Calculated properties

We ran HSE06@PBE on the BaAg2SnSe4 (001) surface [I222, No. 23] (4.3 Å thick film) and found that its electron affinity is 3.79 eV. We ran rev-vdW-DF2 on the (010) surface of GeSiO4 [Cmmm] (12.4 Å film) and found that its electron affinity is 5.90 eV. When a two-dimensional structure of ordered SnSe0.75S1.25 [Cm, No. 8] (2 ML) is calculated with HSE06 (remark: doubtful), the electron affinity is 5.18 eV. When the In3NAsSb (11-20) surface [P3m1, No. 156] (6.3 Å thick film) is calculated with PBEsol, the electron affinity is 4.56 eV.